Calculated properties

Calculations on the surface reaction Al(CH3)Cl2* → Al(CH3)Cl* + Cl* over η2-CuAl(001) (Al/Cu termination, b < c < a setting) with harmonic transition-state theory on optB88-vdW//rev-vdW-DF2 (remark: the same calculation in rev-vdW-DF2 missed its lab check on barriers) yield a log10 of the forward rate coefficient in s⁻¹ at 200 °C of 8.7, a log10 of the forward rate coefficient in s⁻¹ at 300 °C of 9.5, a log10 of the forward rate coefficient in s⁻¹ at 400 °C of 10.0, a log10(k_rev/s⁻¹) at 300 °C, per site at unit coverages of 10.2 and a common logarithm of the reaction probability per molecule striking the surface from the gas at 300 °C of 0.0. With r2SCAN, we obtain for an O atom (bonded to 1 In and 2 Ga at 1.84 to 2.16 Å) (the lower in coupling of 2 such) in amorphous In-Ga oxide (In:Ga = 1:2) (defect-free, quenched sample 5) (remark: such values missed their lab check; a learned potential made the glass) a C_Q (e²qQ/h) of ¹⁷O of 3.86 MHz and a quadrupolar asymmetry of 0.33. Calculations on a Ti–N defect pair (Ti_Mg–N_O) in B1 MgO (charge 0, spin 1/2, about C4v symmetry, nucleus: Ti with 1 N at 1.89 Å and 5 O at 2.13 to 2.20 Å, part of the defect and with the most spin) with PBEsol on HSE06 geometries (remark: not checked against measurements) yield a ⁴⁷Ti quadrupolar coupling constant of -0.55 MHz. With r2SCAN on HSE06 geometries, we obtain for Ni on Hf's site in HfSiO4 (I41/amd) (charge -2, spin 1, about C2v symmetry, nucleus: Si with 4 O at 1.61 to 1.64 Å, 3.71 Å from the atom with the most spin, mean of 2 alike) (remark: the isotropic part lacks core polarization) an isotropic hyperfine interaction with the ²⁹Si nucleus of -1.78 MHz and an A_dip(²⁹Si) (A∥ = A_iso + 2A_dip) of -0.46 MHz. Calculations on an O atom (bonded to 4 Zn; 3.81 Å from the defect) at an O vacancy (charge +2; the missing O was bonded to 1 Ga and 3 Zn; nearest metals Zn at 1.8 Å, Zn at 2.1 Å, Zn at 2.3 Å, Ga at 2.5 Å and Zn at 3.2 Å) in a-GaZnO (Ga:Zn = 1:5) with LAK on r2SCAN geometries (remark: such values missed their lab check; a learned potential made the glass) yield a C_Q (e²qQ/h) of ¹⁷O of 3.04 MHz. Calculations on O interstitial near the amorphous La2O3/amorphous SiO2 interface (3.3 Å into the amorphous La2O3 from interface 1, bonded to 3 La + 1 O at charge 0, bonded to 4 La at charge -2) with TASK (remark: one site in one model; a metastable level in HSE06; the defect moves or rebonds away from this site; the same calculation in HSE06 missed its lab check) yield an E(0/-1) − EV, with EV of amorphous La2O3 of 1.30 eV. Calculations on a gain peak (mostly the C-O stretch of CO bonded to Ru) in the infrared difference spectrum (after less before, reacting groups only, field normal to the surface, 20 cm-1 line width) of the step W(CO)6 → W(CO)5* + CO* on clean Ru(0001) (1.0 nm² cell) with r2SCAN+rVV10 (remark: such values missed their lab check in r2SCAN+rVV10; the product may have lower forms) yield a band position (harmonic approximation) of 2013 cm-1. Calculations on the reaction O-H* + ZnEt2 → O-ZnEt* + C2H6 (first ligand exchange) on hydroxylated Y2O3 (bixbyite) (111), 3.1 bridging OH/nm^2 (1.94 nm² cell) with transition-state theory on r2SCAN+rVV10 (remark: this method missed its lab check on barriers) yield a log k (base 10, s⁻¹) referenced to the adsorbed state, T = 100 °C of -0.1, a log k (base 10, s⁻¹) referenced to the adsorbed state, T = 200 °C of 2.6, a log k (base 10, s⁻¹) referenced to the adsorbed state, T = 300 °C of 4.3 and a log k (base 10, s⁻¹) referenced to the adsorbed state, T = 400 °C of 5.6. Calculations on vanadium replacing Ti in anatase (TiO2) (net spin 1 μB at charge +2 and 0 μB at charge +1) with HSE06 (remark: the same atoms are lower as another defect; the host itself traps this carrier about as well) yield a charge-state transition level (2+/+) referenced to the VBM of 0.69 eV and a charge-state transition level (2+/+) under the CBM of 2.99 eV. Calculations on a F–Sc defect pair (F_i–Sc_Ga) in wurtzite GaN (net spin 0 μB at charge +1 and 1 μB at charge 0) with DD-r2SCAN (remark: the same atoms are lower as another defect; one charge is never the lowest (negative U); from an extrapolated curve; such values missed their lab check) yield a lattice relaxation energy in charge state +1, starting from the relaxed structure of charge state 0 of 1.52 eV and a lattice relaxation energy in charge state 0, starting from the relaxed structure of charge state +1 of 3.93 eV. Calculations on a Co adatom on Ag(100) with PBEsol (remark: the same calculation in r2SCAN+rVV10 missed its lab check on barriers) yield an Ed (hopping, easiest direction) of 0.829 eV and an energy barrier for the exchange mechanism with a surface atom of 0.488 eV. Calculations on the elementary step CH3CH2I* → CH3CHI* + H* on I-covered Rh(111) with 5.0 preadsorbed I atoms per nm² (1.01 nm² cell) with r2SCAN+rVV10//rev-vdW-DF2 (remark: the same calculation in rev-vdW-DF2 missed its lab check on clean surfaces' barriers; the slab's lower magnetic state isn't used) yield an activation energy (Ea) relative to the adsorbed reactant state of 1.01 eV, an activation energy of the reverse reaction from the separately adsorbed products of 0.80 eV and an energy of the activated complex relative to the reactant in the gas phase of 0.29 eV. With PBE0-D3(BJ)/SMD//B3LYP-D4, we obtain for the aqueous cleavage of the In-O bond of In(OH)2(H2O)-OSn(OH)3 (a cluster model of an oxide of In, Ga, Zn or Sn, such as IGZO or ITO) by H2O2 (keeping its O-O bond) (3 further explicit waters, etchant at 1 mol/L, an alternative to the lowest path found, a path on which the metal first binds the new group) (remark: this method missed its lab check; the metal has fewer neighbors than in many solids, so may react far more easily than its film; the metal may hold too few waters; ωB97M-V's barriers on metals are below measured ones; forms with a further bridge, which can be much lower, were left out) an activation free energy at 25 °C (largest rise from the reactants or any earlier minimum) of 53.4 kJ mol⁻¹. Calculations on an ordered alloy with Mn on 1 of 8 Ti sites in TiN (Fm-3m) (neutral Ti7MnN8 cell of symmetry Fm-3m) with r2SCAN (remark: good to about 1 Å³) yield a volume change per Mn atom relative to the pure host of 1.4 Å^3. With BEEF-vdW on rev-vdW-DF2 geometries, we obtain for an ordered monolayer of the alcohol C4H10O (R-OH → RO* + H*, R = butyl, H* on a surface anion) on bare β-Ga2O3(010) (remark: this kind of calculation missed its lab check; at one density or more, includes a rearrangement of the surface) an optimal packing density among 1.46, 2.91 and 4.37 (lowest energy per molecule) of 1.46 molecules/nm². Calculations on the band of the Hf-O stretch of OH bonded to Hf (one mode per cell) at the reacting site before the step O-H* + Si2Cl6 → O-Si(SiCl3)Cl2* + HCl (SiCl3 = trichlorosilyl) on hydroxylated monoclinic HfO2(-111), with 2.3 terminal OH and 2.3 bridging OH per nm² (1.3 nm² cell) with rev-vdW-DF2 (remark: not checked against measurements; less sure, as it couples to atoms that were held) yield an IR intensity per cell with the field normal to the surface of 25 km/mol. With harmonic transition-state theory on r2SCAN+rVV10//rev-vdW-DF2, we obtain for transfer of a CH3CH(CH2)CH3 ligand from adsorbed Al(CH3CH(CH2)CH3)2(EtCp) to the Al-terminated NiAl(100) surface, leaving Al(CH3CH(CH2)CH3)(EtCp)* (remark: the same calculation in rev-vdW-DF2 missed its lab check on barriers; a bond is so stretched that an adsorbate may be little more than its pieces; an adsorbate's ring lies on the surface, and has nearly left its metal; no saddle was found on the path) a log10 of the forward rate coefficient in s⁻¹ at 200 °C of 12.7, a log10 of the forward rate coefficient in s⁻¹ at 300 °C of 12.9 and a log10 of the forward rate coefficient in s⁻¹ at 400 °C of 13.0. Calculations on P on Si's site next to a vacancy of C in 4H-SiC (P63mc) (on the quasi-cubic site of C and the quasi-cubic site of Si, net spin 0 μB at charge +1 and 1 μB at charge 0, in a metastable form at charge +1) with HSE06 (remark: such energies were too low in their lab check) yield an Eem^vert (e⁻ capture, initial q = +1) of 0.56 eV, a vertical optical ionization energy, electron to the conduction band, initial charge state 0 of 1.61 eV, a vertical photoluminescence energy for hole capture at charge 0 of 1.53 eV and a vertical valence-band-to-defect transition energy, initial charge +1 of 2.58 eV. With PBEsol ΔSCF on r2SCAN+rVV10 geometries, we obtain for a C atom (in C8H13Pt; bonded to 3 H and Pt, and to 2 Ta of the surface) of reacted Pt(MeCp)Me3 (split into C8H13Pt (on Ta) and CH3 (on Ta)) on clean Ta(110) (coverage 0.81 per nm²) (remark: its lab check passed, but had no case like this; other products may be lower) a binding energy of the C 1s photoemission line (zero at the Fermi level, calibrated using one measured line) of 284.14 eV. Calculations on the surface step Al(N(CH3)2)(CH3)2* → Al(CH3)2* + N(CH3)2* on ZrAl3(110) (D023 structure, Al-terminated) with harmonic transition-state theory on optB88-vdW//rev-vdW-DF2 (remark: the same calculation in rev-vdW-DF2 missed its lab check on barriers) yield a log10 of the forward rate coefficient in s⁻¹ at 200 °C of 3.3, a log10 of the forward rate coefficient in s⁻¹ at 300 °C of 5.1, a log10 of the forward rate coefficient in s⁻¹ at 400 °C of 6.4, a log10(k_rev/s⁻¹) at 300 °C, per site at unit coverages of 3.8 and a common logarithm of the reaction probability per molecule striking the surface from the gas at 300 °C of 0.0. Calculations on sulfur at the Σ5 (210)[001] symmetric tilt grain boundary in bcc tungsten (substituting on the most compressed W site, one solute atom per 0.90 nm²) with r2SCAN (remark: this method missed its lab check) yield a segregation energy relative to a substitutional site in bulk W (negative = favorable segregation) of -1.50 eV. With rev-vdW-DF2, we obtain for the band of the O-H stretch of hydrogen-bonded OH bonded to Si (one mode per cell) at the reacting site after the step O-SiMe3* + AlMe2(OiPr) → O-AlMe(OiPr)* + SiMe4 (earlier: SiMe3(NMe2) binds at O-H and loses NMe2 as HNMe2) on hydroxylated α-cristobalite SiO2(101) (single silanols, 4.9 OH/nm²) (1.6 nm² cell) (remark: not checked against measurements; the product may have lower forms) an IR intensity per cell with the field normal to the surface of 450 km/mol. Calculations on interstitial O paired with Cl sitting off-centre in the Al vacancy in CuAl2 (I4/mcm, No. 140) (θ phase structure, 96-site supercell, 5.88 Å apart, sharing no host neighbours, Cl beside 3 Al, O beside 4 Al) with r2SCAN yield a shortest oxygen-aluminum distance of 1.90 Å. With r2SCAN+rVV10//rev-vdW-DF2, we obtain for SiCl4* → SiCl3* + Cl* on Co/Si-terminated CoSi(100) with 0.6 iPr-dad per nm² (1.56 nm² cell, iPr-dad: 1,4-diisopropyl-1,4-diazabutadiene) (remark: the same calculation in rev-vdW-DF2 missed its lab check on clean surfaces' barriers; DFT didn't follow the whole path; the slab's lower magnetic state isn't used; the clean surface's cell may differ in width) a difference in gas-referenced transition-state energy between the covered and clean surfaces (covered − clean) of -0.37 eV.